DFT results

When Y3MgONSe3 in P21/m is calculated with r2SCAN+rVV10, the volume is 20.2 Å^3/atom.
When stannite Ag₂CdGeSe₄ in I4̄2m is calculated with HSEsol, the formation energy per atom is -0.38 eV per atom.
We ran r2SCAN+rVV10 on the (0001) face of hexagonal KNi₄Sc₁₆Ge₄Te₁₆ in P6̄m2 (spin polarization neglected) and found that its vacuum work function is 3.06 eV.
When the (011) face of monoclinic BaLaBiZnO₆ in Pc is calculated with DFT (r2SCAN), the surface energy γ is 0.95 J/m^2.
When orthorhombic ZnRe₂N₄ in Imm2 is calculated with hybrid DFT (HSE06), the computed VBM–CBM gap is 0.71 eV.
When orthorhombic HfNiCu₂ in Pmmn is calculated with DFT (r2SCAN), the magnetization M is 0.00 μB per atom.
When the (001) face of tetragonal Cs₂Ir₂Cu₄P₅ in I4/mmm is calculated with DFT (PBEsol), the surface energy γ is 0.34 J/m^2.
We ran DFT (r2SCAN) on monoclinic LiCuAl₂S₄ in Pc and found that its computed VBM–CBM gap is 3.06 eV.
When orthorhombic AgBiCuSbS₄ in Pmn2₁ is calculated with hybrid DFT (HSE06), the computed VBM–CBM gap is 1.56 eV.
We ran DFT (r2SCAN) on the (321̄) face of monoclinic NbCu₂Au₁₅In₂ in C2/m (remark: on (32−1), next to Au and Nb) and found that its EFS(H₂ dissociation, adjacent fragments, r²SCAN) is -0.50 eV.
We ran DFT (r2SCAN) on monoclinic Gd₂VO₂Se₂ in C2/m and found that its volume is 18.3 Å^3/atom.
When Mg2Mn2Ta2O9 in P-3c1 is calculated with hybrid DFT (HSE06), the computed minimum vertical gap between the valence and conduction bands is 4.63 eV, the crystal density is 6.53 g cm⁻³ and the energy relative to competing phases is -2 meV/atom.
We ran r2SCANh on monoclinic In₇Ga₈SbP₁₆ in C2 (spin polarization neglected) and found that its computed VBM–CBM gap is 0.77 eV.
We ran DFT (r2SCAN) on the (101) surface of Na8GaAl4HSi6BO26F in P1 (remark: may be polar) and found that its surface energy γ is 1.24 J/m^2.
When monoclinic ZrMo₂O₈ (zirconium(IV) molybdate) in C2/c is calculated with DFT (r2SCAN), the energy relative to competing phases is -9 meV/atom and the E_coh per atom is 6.14 eV per atom.
We ran r2SCANh on triclinic Ag₁₆B₁₅NO₃₂ in P1 and found that its formation energy per atom is -1.52 eV per atom.
We ran DFT (r2SCAN) on monoclinic Cd₂Ge₂AsP₃ in C2 and found that its magnetization M is 0.00 μB per atom.
We ran RPA, on RPBE's structures on the (101̄0) face of sudburyite (palladium monoantimonide) (sites: 1) and found that its oxygen adsorption energy in the random phase approximation is 1.41 eV, its ΔE_ads of OH at the RPA level is 0.43 eV and its atomic oxygen adsorption energy minus OH adsorption energy within the random-phase approximation (RPA) is 0.98 eV.
We ran DFT (r2SCAN) on the (001) face of tetragonal Ni₃Ru₃Al₄Te₂ in P4̄m2 and found that its Ead of H using r²SCAN is -0.05 eV.
We ran optB88-vdW on trigonal WSbAsSe₂ in P312 and found that its computed VBM–CBM gap is 0.26 eV.
When monoclinic Cs₂Bi₆O₃S₆Cl₂ in C2/m is calculated with r2SCAN+rVV10, the modulus of elasticity in shear is 19 GPa and the Young's modulus is 51 GPa.
We ran r2SCAN+rVV10 on tetragonal NaLiAc₂O₂Te₂ in P4/nmm and found that its magnetization M is 0.00 μB per atom.
We ran hybrid DFT (HSE06) on luzonite Cu₃AsS₄ and found that its magnetization M is 0.00 μB per atom.
When a H interstitial defect (Hᵢ) in monoclinic Fe₂Ni₃ in C2/m is calculated with DFT (r2SCAN) (remark: in a cell of 15 atoms), the binding energy of a single interstitial H atom is -0.19 eV and the ΔV_rel(H_i) is 2.2 Å3.